formula	space group	case	method	result
cyclo[CH(O)CHCHCHCH]* + * → cyclo[CCHCH(O)CHCH]* + H* over Ir(100)	-	-	harmonic transition-state theory on RPBE//rev-vdW-DF2	log10 of the forward rate constant in s⁻¹ (200 °C) 4.6; log10 of the forward rate constant in s⁻¹ (300 °C) 6.2; log10 of the forward rate constant in s⁻¹ (400 °C) 7.2; log10 of the backward rate constant in s⁻¹ (300 °C, per site at unit coverages) 8.1
Pd$_2$Si (palladium silicide)	P-62m, hexagonal	W$_{i}$ migration	r²SCAN	Bader charge of W (at the transition state) 0.82 e; magnetic moment of W (at the transition state) 0 μB; relaxation volume (at the transition state) 27.0 Å³; shortest W-Si distance (at the transition state) 2.41 Å; shortest W-Pd distance (at the transition state) 2.43 Å